1. bare W(110) vs. amorphous Si3N4, NH2 and NH densities 4.3 and 4.3 nm⁻², initial uptake of bis(tert-butylimido)bis(dimethylamido)molybdenum after the inhibitor butanal (100 Pa; a layer with a one-molecule gap in each cell wherever it stays), p_precursor = 10 Pa: transition-state theory on rev-vdW-DF2//r2SCAN+rVV10 (no better than guessing on published processes) (remark: this method missed its lab check on sticking probabilities; first steps on ideal surfaces, not a film's selectivity; one patch of a glass that a learned potential made; the slab has a lower form; this approach missed its lab check on selectivity; uptake on W(110) is rough) log10 of the W(110)/Si3N4 uptake rate ratio at 150 °C -16.7, log10 of the W(110)/Si3N4 uptake rate ratio at 250 °C -14.1